Q: What does r²SCAN give for tetragonal AlSc₂CSn (P4/mmm, no. 123)?
A: The D_calc is 4.804 g/cm³, the average nearest-neighbour interatomic distance is 2.339 Å, the unit-cell edge length a is 4.616 Å, the c-axis lattice parameter is 4.017 Å and the ⟨dNN⟩ (Al site, 2-fold coordination) is 2.009 Å.